Computed values

formula, symmetry, system, functional, remark, result
MoSi2-type CuZr₂, -, "Au replacing Cu, on 1 of 9 sublattice sites", LDA, -, DOS within ~0.4 eV of E_F 0.712 states/eV per atom
PdPtSi2, P21/m, -, GGA-PBEsol, -, DOS within ~0.4 eV of E_F 0.247 states/eV per atom
Hf₂Zr₂NbN₅, R3m, -, GGA-PBEsol, -, DOS within ~0.4 eV of E_F 0.332 states/eV per atom
fcc cadmium metal, -, -, LDA, doubtful, DOS within ~0.4 eV of E_F 0.372 states/eV per atom
Hf₄ZrN₅, R3̄m, "neutral C in an interstitial position, supercell of 30 atoms", GGA-PBEsol, -, DOS within ~0.4 eV of E_F 0.281 states/eV per atom
TaSiC₂, P6₃mc, -, LDA, -, DOS within ~0.4 eV of E_F 0.352 states/eV per atom
LuRu₃C, Cmmm, "neutral Lu on the Ru site (site 1 of 2), +2.4% biaxial epitaxial strain on (110) (ordered-phase indexing), 30-atom simulation cell", r²SCAN, -, DOS within ~0.4 eV of E_F 0.612 states/eV per atom
ZrPtSe₃Te, P3m1, -, GGA-PBEsol, -, DOS within ~0.4 eV of E_F 0.247 states/eV per atom
Ba-122 (Ba-122), -, "P replacing As, on 1 of 10 sublattice sites", vdW-DF-cx, -, DOS within ~0.4 eV of E_F 0.781 states/eV per atom
HfZrCN, R3m, -, GGA-PBEsol, -, DOS within ~0.4 eV of E_F 0.241 states/eV per atom
iridium dioxide (IrO₂), Cmmm, "(110) biaxial strain, ε_∥ = +1%", GGA-PBE, -, DOS within ~0.4 eV of E_F 0.479 states/eV per atom
tetragonal zirconium trialuminide, -, -, LDA, -, DOS within ~0.4 eV of E_F 0.265 states/eV per atom
Sc₄IrCuZn₂, R3̄m, -, AM05, "doubtful: the average over energy may be far from the value at the Fermi level itself, and can even change the other way", DOS within ~0.4 eV of E_F 0.676 states/eV per atom
NbSTe, -, two-dimensional crystal, LDA, -, DOS within ~0.4 eV of E_F 0.624 states/eV per atom
Fe₆Co₂PtNi₃, Amm2, -, GGA-PBEsol, -, DOS within ~0.4 eV of E_F 1.127 states/eV per atom; largest local spin magnetic moment μ_spin 2.569 μ_B
1T-nickel ditelluride, P3̄m1, "neutral Ni on the Te site, supercell of 27 atoms", GGA-PBE, -, DOS within ~0.4 eV of E_F 0.628 states/eV per atom